Computed values

According to LAK on r²SCAN geometries, a Ga atom (bonded to 3 O; to 4 O without the defect; 2.37 Å from the defect) at an O vacancy (charge 0; the missing O was bonded to 1 In and 2 Ga; nearest metals Ga at 1.6 Å, In at 1.9 Å, Ga at 2.4 Å, Zn at 2.8 Å and In at 3.6 Å) in amorphous In-Ga-Zn oxide (In:Ga:Zn = 1:2:1) (remark: such values missed their lab check; a learned potential made the glass) has a gallium-71 quadrupolar coupling C_Q of 64.3 MHz.
At the HSE06 level, the hydrogen-manganese pair (Hᵢ–Mn_Ga) in wurtzite GaN (P6₃mc) (charge +1, spin 2, about Cs symmetry, nucleus: Ga with 4 N at 1.91 to 1.99 Å and 1 Mn at 2.72 Å, 2.72 Å from the atom with the most spin, mean of 2 alike) shows a ⁶⁹Ga nuclear quadrupole coupling eQV_zz/h of -20.7 MHz, an asymmetry parameter of the electric-field-gradient (EFG) tensor of 0.86, a N↑ − N↓ in the atom's Voronoi cell of 0.005 electrons, a s-projected spin magnetization within the atom's PAW sphere of 0.001 electrons and a Nd↑ − Nd↓ in the atom's PAW sphere of 0.004 electrons.
At the optB88-vdW//rev-vdW-DF2 level, the surface reaction CNH_ads → NH_ads + C_ads at the Al/Co-terminated (110) surface of CoAl (remark: not checked against measurements) shows a reaction energy with each species adsorbed separately of -0.42 eV.
At the DD-PBE0 on HSE06 geometries level, the vacancy-germanium pair (VO–GeZr) in monoclinic ZrO₂ (P2₁/c) (charge +1, spin 1/2, on the O site with 3 Zr at a mean 2.09 Å, about C1 symmetry, nucleus: Zr with 7 O at 2.06 to 2.28 Å, 3.72 Å from the atom with the most spin) (remark: this charge is never the stable one) shows a ⁹¹Zr quadrupole coupling constant CQ of -20.8 MHz and a N↑ − N↓ in the atom's Voronoi cell of 0.005 electrons.
At the r²SCAN ΔSCF on r²SCAN+rVV10 geometries level, an O atom (in CoHO2; bonded to O and Co; accepting an H bond from O) of the adsorbed product of the step O-Co(C5H5)* + H2O2 → O-Co(OOH)* + CpH (earlier: CoCp2 binds at O-H and loses Cp as CpH) on (101) surface of α-cristobalite SiO₂ with a single-silanol density of 4.9 nm⁻² (adsorption density 0.61 nm⁻²) (remark: not checked against measurements; the product may have lower forms) shows a ΔBE(O 1s) vs. O bonded to H and O in H₂O₂(g) of -3.09 eV, a ΔEIS(O 1s) relative to O bonded to H and O in gaseous H₂O₂ of -0.45 eV and an O 1s final-state shift referenced to the O bonded to O and H in H₂O₂(g) of -2.64 eV.
According to DD-r²SCAN, Zn on Hf's site in HfSiO4 (I41/amd) (net spin 2 μB at charge +2 and 1 μB at charge +1) (remark: the same atoms are lower as another defect) has a configuration-coordinate difference ΔQ between the q = +2 and q = +1 equilibrium geometries of 3.25 amu^½ Å and a largest shift in atomic position between the relaxed +2 and +1 charge states of 0.26 angstrom.
According to transition-state theory on rev-vdW-DF2//r²SCAN+rVV10, the reaction O-H* + BCl3 → O-BCl2* + HCl (first ligand exchange) on hydroxylated m-HfO₂(-111) with 2.3 terminal OH, 2.3 bridging OH and 2.3 H₂O per nm² (simulation box cross-sectional area: 1.31 nm2) (remark: r2SCAN+rVV10 missed its lab check on barriers; a lower path may exist; other bonds change too) has a log10 of the first-order rate constant in s⁻¹ for barrier crossing from the adsorbed state at 100 °C of -1.2, a log10 of the first-order rate constant in s⁻¹ for barrier crossing from the adsorbed state at 200 °C of 1.9, a log10 of the first-order rate constant in s⁻¹ for barrier crossing from the adsorbed state at 300 °C of 4.0 and a log10 of the first-order rate constant in s⁻¹ for barrier crossing from the adsorbed state at 400 °C of 5.4.
According to PBEsol ΔSCF on r²SCAN+rVV10 geometries, a surface Al atom (bonded to 4 O, and to N of the adsorbate; 1.0 Å below the adsorbate-free surface's top heavy atom) beside intact adsorbed Ta(NMe2)5 on amorphous Al₂O₃ surface at a coverage of 7.2 OH per nm² (adsorption density 0.45 nm⁻²) (remark: its lab check passed, but had no case like this; one small patch, and a learned potential made the glass; the surface is metastable, as it has a lower form; partly dissociated, with a bond stretched by over 18%; its calibration, in a metal, may not carry over; at best metastable, as a reacted form is lower; a bond of the surface opens) has an Al 2p3/2 core ionization energy (relative to the vacuum level of the surface with no adsorbate, calibrated using one experimental peak) of 79.10 eV.
According to optB86b-vdW on r²SCAN geometries, manganese diffusion via vacancies in Mo₃Al (Pm-3n) (Mo-site substitutional–vacancy pair, vacancy also on the Mo site) (remark: not checked against measurements) has a vacancy–solute binding energy, positive for attraction of 0.02 eV.
At the HSE06 level, the phosphorus-chlorine pair (PSi–ClC) in 4H-SiC (P6₃mc) (4H polytype, charge +1, spin 1/2, on the hexagonal site of C and the hexagonal site of Si, about Cs symmetry, nucleus: Si with 4 C at 1.88 to 1.90 Å, 2.65 Å from the atom with the most spin, mean of 2 alike) (remark: the isotropic part lacks core polarization) shows an isotropic part of the ²⁹Si hyperfine tensor of -25.4 MHz and an anisotropic ²⁹Si hyperfine constant b (A∥ = a + 2b) of -1.19 MHz.
According to RPBE//r²SCAN+rVV10, the ligand transfer F* + SiCl(CH3)3 → Cl* + SiF(CH3)3, which hands Cl to a top Al atom (originally bonded to 4 F and 2 O) on glassy AlOF (periodic surface cell, 1.39 nm² in area) (remark: not checked against measurements; one site of one small amorphous model; the starting site has a lower form) has an initial-state adsorption energy E_ads (negative values indicate binding) of 0.26 eV, an energy change of reaction, separated reactants to products after desorption of 0.09 eV, a reaction energy with products still adsorbed, relative to the separated reactants of -0.19 eV and an E_des(product) of 0.28 eV.
According to RPBE//rev-vdW-DF2, the reaction Al(CH3)3* → Al(CH3)2* + CH3* on Al-terminated RuAl(100) precovered with 3.1 (Cp) per nm² (slab area 1.61 × 10⁻¹⁴ cm² per cell) (remark: the barrier may be far too high, as the path may not begin at the reactant's lowest pose) has an apparent activation barrier, referenced to the gas-phase reactant of 2.80 eV.
At the harmonic transition-state theory on r²SCAN+rVV10//rev-vdW-DF2 level, the reaction MoCl* → Mo* + Cl* on Si-terminated Mo3Si(110) precovered with 5.9 Si per nm² (1.35 nm² cell) (remark: the same calculation in rev-vdW-DF2 missed its lab check on clean surfaces' barriers; the surface itself rearranges) shows a log10 of the rate constant of the forward reaction in s⁻¹ at 200 °C of 6.9, a log10 of the rate constant of the forward reaction in s⁻¹ at 300 °C of 7.9 and a log10 of the rate constant of the forward reaction in s⁻¹ at 400 °C of 8.7.
At the LC-ωPBE-D3(BJ)/SMD//B3LYP-D4 level, HF₂⁻-induced splitting of SiF₃-OSiH₃ (SiO₂ model cluster) at its Si–O bond under aqueous conditions (4 added explicit waters, c(etchant) = 1 mol/L, along the associative path) (remark: this method missed its lab check) shows a product-complex free energy at 25 °C, referenced to the free reactants of -39.4 kJ mol⁻¹.
According to r²SCAN+rVV10, a 3-atom Nb cluster on Pt(111) (lowest form found, unreacted with the surface) (remark: this method missed its lab check; the program warned about an electronic state) has a binding energy per atom relative to isolated adatoms (positive = bound) of -0.49 eV, an energy cost of splitting off one atom as an isolated adatom of -0.52 eV, an excess energy per atom relative to the bulk metal of 0.24 eV and a per-atom atomisation energy of the adsorbed cluster into gas-phase atoms, leaving the clean slab of 6.52 eV.
At the RPBE//rev-vdW-DF2 level, the dissociation of SiCl₃* into SiCl₂* and Cl* on the Si-terminated HfSi(210) surface (lattice parameters b < c < a) (remark: not checked against measurements) shows a reaction energy with each species adsorbed separately of -0.27 eV.